First-principles data

ScAl5N6 (space group P31m) by PET-OMAD-S+D3(BJ) (machine-learned potential) => lowest q = 0 optical phonon frequency ν_opt (minus sign if imaginary) 218.5 cm-1, average κ_L at 300 K 80.52 W m-1 K-1, κ_L perpendicular to c at 300 K 76.20 W m-1 K-1, lattice thermal conductivity parallel to c (300 K) 89.17 W m-1 K-1, isotropic average of the lattice thermal conductivity tensor at 300 K in the absence of isotopic disorder 80.58 W m-1 K-1
Ba-Ag-Ga-Sn compound BaAgGaSn₂ (space group I4mm) by PBEsol => lowest q = 0 optical phonon frequency ν_opt (minus sign if imaginary) 60.30 cm-1, basal-plane ρ_e-ph at 300 K 15.33 micro-ohm cm, phonon-limited resistivity along the c axis at 300 K 41.08 micro-ohm cm, λ_e-ph 0.427, electron mean free path λ (300 K) 8.890 nm
Cd3 S2 Te2 Zn1 (space group Cm) by r²SCAN+D3(BJ) (remark: doubtful: it includes the strain energy of another functional's geometry) => formation enthalpy -0.6 eV per atom
magnesium beryllium cadmium telluride (Mg₃Be₂CdTe₆) (space group Cm) by TPSS => hole effective mass m_h* harmonically averaged over directions 0.435 m0
SrZrP2O8 (space group P-3) by SevenNet-l3i5 (machine-learned potential) => compression modulus 68 GPa
C4 Mo2 Si1 Ti1 (space group P3m1) by PBEsol => mean atomic volume 12 Å³ per atom
Lu2 N2 O3 Sc2 (space group Cm) by OFR2 (remark: doubtful: it includes the strain energy of another functional's geometry) => ΔE_mix vs. C2/m Lu₄N₂O₃ and C2/m Sc₄N₂O₃ 11.84 meV/atom
ordered Mg₀.₇₅Zn₀.₂₅O (space group Pmmm), ε_biax = +1.2% in the (001) plane by PBEsol (remark: without LO-TO splitting) => highest Γ-point phonon frequency 559 cm-1